Calculations on a Zn atom (bonded to 4 O; 3.08 Å from the defect) at interstitial H (charge -1; as H on metal; nearest metals Zn at 1.7 Å, Ga at 1.7 Å, Ga at 2.7 Å, Zn at 2.8 Å and Zn at 3.1 Å) in amorphous Ga-Zn oxide (Ga:Zn = 1:2) with HSE06 on r2SCAN geometries (remark: such values missed their lab check; a learned potential made the glass; usually not the lowest form at this charge) yield a ⁶⁷Zn quadrupolar coupling constant C_Q of 26.0 MHz.
With LAK on r2SCAN geometries, we obtain for a Zn atom (bonded to 4 O; 2.07 Å from the defect) at an O vacancy (charge +2; the missing O was bonded to 1 Ga and 3 Zn; nearest metals Zn at 1.8 Å, Zn at 2.1 Å, Zn at 2.3 Å, Ga at 2.5 Å and Zn at 3.2 Å) in amorphous Ga-Zn-O with Ga:Zn = 1:5 (remark: such values missed their lab check; a learned potential made the glass) a ⁶⁷Zn quadrupolar coupling constant C_Q of 35.6 MHz.
With HSE06 on r2SCAN geometries, we obtain for a Zn atom (bonded to 5 O; 3.51 Å from the defect) at interstitial H (charge -1; as H on metal; nearest metals Zn at 1.6 Å, In at 1.8 Å, Zn at 2.3 Å, Zn at 3.3 Å and In at 3.4 Å) in amorphous In-Zn-O with In:Zn = 1:2 (remark: such values missed their lab check; a learned potential made the glass; usually not the lowest form at this charge) a ⁶⁷Zn quadrupolar coupling constant C_Q of -18.7 MHz.
Calculations on a Zn atom (bonded to 4 O at 1.88 to 1.96 Å) in amorphous In-Zn-O with In:Zn = 1:3 (no defects, quench #6) with r2SCAN with semicore states (remark: such values missed their lab check; a learned potential made the glass; the sign means little, as η is near 1) yield a ⁶⁷Zn quadrupolar coupling constant C_Q of -14.6 MHz.